Simulation summary

According to ωB97M-V//ωB97X-D3(BJ), the gas-phase dissociation BHMeCl → BHCl + CH3 (remark: not checked against measurements) has a bond dissociation energy at 0 K of 4.59 eV. At the LAK on r2SCAN geometries level, the F-43m GaAs host with selenium incorporated at 3.12% of the arsenic lattice positions (6.9×10²⁰ cm⁻³) (periodic charge-neutral doping, pristine r2SCAN lattice constants, SOC not included) (remark: the same calculation in HSE06 missed its lab check) shows a theoretical change in the band gap on doping (between the host-like band edges) of -0.056 eV.